Computed values

r2SCAN meta-GGA gives Li2ZnSi (P6_3/mmc) an energy of formation of -0.22 eV/atom.

r2SCAN meta-GGA gives TiPd3 (P63/mmc) a width of the hyperbolic range of photon energy of 0.00 eV, a chroma C* of 2, a lightness L* of 83, a redness a* of 2, a yellowness b* of -1 and a least plasma energy over polarisations of 2.71 eV.

r2SCAN meta-GGA predicts that KBa4Zn2Al3Bi (Amm2) has an energy of formation of -0.44 eV/atom.

HSE06 hybrid DFT predicts that K2NbSbO6 (I4/mmm) has a volume of 12.5 Å³/atom.

r2SCAN meta-GGA gives CaY2H4O2 (Imm2) a hole mass in the heaviest direction of 2.60 mₑ, a density-of-states mass of the holes of 0.86 mₑ, a holes' distance to the next band at their edge of 1.29 eV and a holes' least distance to the next band, among the states near their edge of 1.18 eV.

r2SCAN meta-GGA predicts that GaAsP2O8 (C2/c) has a volume of 11.9 Å³/atom.

r2SCAN meta-GGA predicts that Cr2Se2S (C2/m) has a mean electron mass of 0.63 m_e.

r2SCAN+rVV10 predicts that Pb2Sn2S3I2 (P-3m1) has an energy of formation of -0.56 eV/atom.